Fe9Ge (space group No. 12), spins ferromagnetic by BEEF-vdW (remark: doubtful: it includes the strain energy of another functional's geometry) -> formation energy -0.04 eV atom⁻¹
NaAlW2O8 (space group No. 164) by r2SCAN meta-GGA -> formation energy -2.52 eV atom⁻¹